DFT results

* MoSi2-type AlAu2 [I4/mmm], (110) surface plane, slab: large: RPBE E_ads(O) from RPBE 0.55 eV
* orthorhombic B2MoTi [Amm2], (111) surface plane, slab: large: RPBE E_ads(O) from RPBE -1.545 eV
* 211 MAX phase AlCTa2: RPBE (remark: −1.94 eV on another face) E_ads(O) from RPBE -2.281 eV
* orthorhombic Bi5Sr3 [Fdd2]: RPBE E_ads(O) from RPBE -0.09 eV, *CO adsorption energy ΔE from RPBE -0.33 eV, O adsorption energy minus CO adsorption energy (RPBE) 0.24 eV
* InGeSb [P-3m1], (01-12) surface: RPBE (remark: relaxed again to a volume 9% larger than its try's) E_ads(O) from RPBE 0.18 eV, *CO adsorption energy ΔE from RPBE -0.04 eV, O adsorption energy minus CO adsorption energy (RPBE) 0.21 eV
* orthorhombic B5Fe12Si [Immm], (111) surface plane: RPBE E_ads(O) from RPBE -1.223 eV
* rhombohedral Pb3SnTe4 [R-3m], (01-15) surface plane: RPBE E_ads(O) from RPBE 1.62 eV, *CO adsorption energy ΔE from RPBE 0.00 eV, O adsorption energy minus CO adsorption energy (RPBE) 1.62 eV
* tetragonal LaNi2P2 [I4/mmm], (103) surface plane: RPBE E_ads(O) from RPBE -0.75 eV, E_ads(N) from RPBE -0.15 eV, RPBE adsorption energy of N relative to that of O 0.603 eV